DFT results

| Compound | Space group | Case | Theory | Remark | Result |
|---|---|---|---|---|---|
| Rb₂HOCl(010) slab | No. 11 | 8.8 Å film | HSE06 hybrid DFT | - | electron affinity 1.2 eV |
| CoPt2Ni | P4/mmm | - | r2SCAN meta-GGA | - | calculated band gap 0.0 eV |
| Mn₂Fe₅(010) slab | No. 2 | 10.6 Å film | HSE06 hybrid DFT | - | density of states within about 0.2 eV of the Fermi level 0.289 states/eV per atom; spin polarisation near the Fermi level -31.52 %; largest spin moment on one atom 4.125 μB |
| Cu₃SbTe₄ | No. 121 | neutral antisite Cu on the Sb sublattice, 40-atom cell | r2SCAN meta-GGA | - | density of states within about 0.4 eV of the Fermi level 0.445 states/eV per atom |
| Ru2Ni3PtAl6 | P4/mmm | - | DFT (PBEsol) | - | density of states within about 0.4 eV of the Fermi level 0.395 states/eV per atom |
| Pb₂Sn₄S₃Se₃ | No. 10 | substitutional In impurity at the Sn site (site 1 of 2), 1 in 8 | rev-vdW-DF2 | doubtful: it includes the strain energy of another functional's geometry | substitution energy 0.3 eV |
| Y₃ScIn₄ | - | (110)-oriented film, about 10 Å thick | HSE06 hybrid DFT | - | calculated band gap 0.0 eV |
| LaAuAgGe2 | I-4m2 | (100) surface, 8.7 Å film | HSE06 hybrid DFT | - | calculated band gap 0.0 eV |